First-principles data

Formula & Case & Method & r(Ga–I) for the bond made in the reaction [angstrom] & MBO(Ga–I) for the bond formed during the reaction \\
\hline
the reactant complex of the gas-phase ligand exchange HfI4 + Ga(CH3)3 → Hf(CH3)I3 + Ga(CH3)2I & singlet & ωB97X-D3(BJ) & 2.68 & 0.53 \\